Formula  Space group  System  Functional  Remark  Result
LaAg₃In₂  P6₃/mmc  (101̄0) slab, t_film = 4.1 Å  vdW-DF3-opt1  -  density of electronic states g(E) within roughly 0.2 eV on either side of the Fermi level 0.841 states/eV per atom
Cu₂CdGeSSe₃  Cm  (010) slab, t_film = 8.0 Å  AM05  doubtful: it includes the strain energy of another functional's geometry  surface formation energy 0.51 J/m²
Hf₂Nb₄C₃  C2/m  -  r²SCAN  -  compression modulus 202 GPa
Pt₂Ag₃  I4/mmm  -  r²SCAN  -  density of electronic states g(E) within roughly 0.2 eV on either side of the Fermi level 0.403 states/eV per atom